Compound  Theory  Remark  Substitutional Al energy relative to the most stable Al site there [eV]  Energy of the Al–vacancy complex on Cu sites above the most stable Al configuration there [eV]  Relative stability of the Al interstitial/interstitialcy (energy above the lowest-energy Al state there) [eV]
Al diffusion along the Σ13 (431)[-111] symmetric tilt grain boundary in fcc Cu  RPBE  the same calculation in r2SCAN missed its lab check  0.00  0.13  0.16